Calculated properties

At the PET-OMat-S (machine-learned potential) level, LaFe12 (I4/mmm) shows a V/N of 13 Å³/atom.

At the DFT-r2SCAN level, Hf$_3$NbO$_8$ (P$\bar{4}$m2) (biaxially strained by -2.25% in the (001) plane, cell otherwise fixed) shows a mean in-plane stress (negative in compression) of -16.50 GPa.

At the DFT-PBEsol level, ZrPd$_6$Ga (Amm2) (biaxially strained by +1.5% in the (001) plane, cell otherwise fixed) shows a density of states within about 0.4 eV of the Fermi energy of 0.503 states/eV per atom, an elastic strain energy of 8.646 meV per atom and a mean in-plane stress (negative in compression) of 5.888 GPa.

At the DFT-r2SCAN level, Sr$_2$Nb$_2$O$_7$ (strontium pyroniobate) (C2/m) (remark: doubtful) shows an effective mass of electrons of 2.20 m_0.

At the Stillinger-Weber (force field) level, ordered Hg$_{0.25}$Zn$_{0.75}$S$_{0.5}$Se$_{0.5}$ (R3m) (remark: without LO-TO splitting) shows a top zone-centre optical mode of 452 1/cm.

At the DFT-PBEsol level, CrCu$_3$ (Pmmn) (ε$_{biax}$ = -2% in the (001) plane) shows a V/N of 12 Å³/atom.

According to DFT-PBEsol, Sr$_2$Ca$_4$SeTe$_5$ (C2/m) (uniaxial strain ∥ [010]: -1%) (remark: doubtful) has an effective mass of electrons of 0.34 m_0.

At the DFT-r2SCAN level, AuGaClBr$_3$ (P1) shows a Hill-averaged shear modulus G$_H$ of 2.42 GPa, a Hill-averaged Young's modulus of 6.22 GPa, a Poisson's ratio from the Hill-averaged bulk and shear moduli of 0.283, a polycrystalline longitudinal sound velocity of 1.348 km/s and a polycrystalline transverse sound velocity of 0.742 km/s.

At the HSE06+D3(BJ) level, XeC$_2$O$_4$F$_2$ (P$\bar{1}$) (lattice fixed to that of XeN$_2$O$_4$F$_2$) shows a calculated direct gap E$_g$,dir of 5.531 eV.

According to HISS+SOC, CuIr$_7$ (Fm$\bar{3}$m) (ε$_{biax}$ = -3% in the (001) plane) (remark: doubtful: the average over energy may be far from the value at the Fermi level itself, and can even change the other way) has a density of states within about 0.2 eV of the Fermi energy of 0.631 states/eV per atom.

According to mTASK, Co$_4$Ru$_5$ (I4/mmm) has a density of states within about 0.2 eV of the Fermi energy of 1.130 states/eV per atom.

At the HSEsol level, ordered AgCd$_{0.5}$Zn$_{1.5}$GaS$_4$ (P1) (+3% strain along the [010] axis, no transverse cell relaxation) shows a calculated band gap E$_g$ of 2.4 eV.